| Formula | Case | Method | Remark | +2/0 trap level above the Si0.5Ge0.5 valence band edge [eV] |
|---|---|---|---|---|
| regular Si-Si bond with added H and OH near the interface of SiO2 on Si0.5Ge0.5(001) strained to Si | at a depth of 1.6 Å in the Si0.5Ge0.5 from interface 1 | DFT (r2SCAN) | one site in one model; one charge is only metastable; a lower structure may be missing; its depth differs with its charge; the same calculation in HSE06 missed its lab check | -0.76 |